{"formula": "Cd3Ag8CaSi4Te8Se8", "sg": "C2", "xc": "G0W0 with spin-orbit coupling", "calculated Eg [eV]": 1.4}
{"formula": "HgZn7P8Se8S16", "sg": "C2", "xc": "HSE06 hybrid DFT", "calculated Eg [eV]": 2.5}
{"formula": "Mg2Si5N8", "sg": "Pmn21", "xc": "r2SCAN meta-GGA", "calculated Eg [eV]": 2.3}
{"formula": "BiGdSe3", "sg": "R3m", "xc": "HSE06 hybrid DFT", "calculated Eg [eV]": 1.5}